monoclinic Ge<sub>3</sub>C (C2/m)
functional: DFT-HSE06
calculated E<sub>g</sub>: 0.0 eV

monoclinic Zn<sub>2</sub>AgK<sub>3</sub>Se<sub>4</sub> (Cm)
functional: DFT-r2SCAN
conduction-band effective mass: 0.23 mₑ

rhombohedral ZnBa<sub>2</sub>Ge (R3m)
functional: DFT-r2SCAN
average volume per atom: 38 A^3/atom

triclinic Cd<sub>2</sub>SiSeS<sub>3</sub> (P1)
functional: DFT (LDA)
calculated smallest valence-to-conduction band gap at the same k-point: 1.767 eV

orthorhombic Ni<sub>2</sub>ZrMg (Amm2)
functional: revTPSS
mean density of states in a window of roughly ±0.2 eV centred on E<sub>F</sub>: 0.707 states/eV per atom

GaAl5SbAs5 (P3m1)
functional: DFT-PBEsol
remark: without LO-TO splitting
highest phonon wavenumber at q = 0 (without LO–TO splitting): 380 cm-1

Mn5Si (Cmmm), at 6 GPa
functional: AM05
magnetic moment per atom: 0.5 μB per atom

tetragonal YLiTe<sub>2</sub> (P4/mmm)
functional: TPSS
average volume per atom: 28 A^3/atom

triclinic Sr<sub>3</sub>Ra<sub>3</sub>S<sub>2</sub>O<sub>4</sub> (P-1)
functional: r2SCAN+D3(BJ)
formation energy from the elements: -2.6 eV per atom

BaO8Se2Sr (R-3, rhombohedral)
functional: HISS+SOC
calculated E<sub>g</sub>: 7.4 eV

monoclinic Zr<sub>5</sub>Ti (C2/m)
functional: DFT-r2SCAN
remark: without LO-TO splitting
highest phonon wavenumber at q = 0 (without LO–TO splitting): 176 cm-1

hexagonal AuCaSb (P6<sub>3</sub>mc)
functional: DFT-HSE06
formation energy from the elements: -0.9 eV per atom

trigonal ordered HgS<sub>0.25</sub>Se<sub>0.75</sub> (P3m1)
functional: HISS+SOC
remark: doubtful: the gap is so narrow that the bands may be crossed or inverted
calculated E<sub>g</sub>: 0.1 eV

monoclinic ReBi<sub>2</sub>CuO<sub>6</sub> (C2/m)
functional: PET-OMat-S (machine-learned potential)
remark: without LO-TO splitting
highest phonon wavenumber at q = 0 (without LO–TO splitting): 733 cm-1

tetragonal TaAs (I4<sub>1</sub>md), [001] axis strained uniaxially by +0.5%
functional: DFT-PBEsol
lowest zone-center optical phonon frequency (negative if imaginary): 124.9 cm-1

orthorhombic Cl<sub>3</sub>F (Cmc2<sub>1</sub>), under 2 GPa pressure
functional: HSE06+D3
remark: without LO-TO splitting
highest phonon wavenumber at q = 0 (without LO–TO splitting): 671 cm-1